r²SCAN run on Hf3Y5N8 (R-3m) finished: elongation of the equilibrium shape = 1.01, flatness of the equilibrium shape = 1, share of the equilibrium shape on its main form of face = 100 %, mean surface energy of the equilibrium shape = 1.345 J/m², formation energy of a 5 nm particle = -1.807 eV per atom, sphericity of the equilibrium shape = 0.81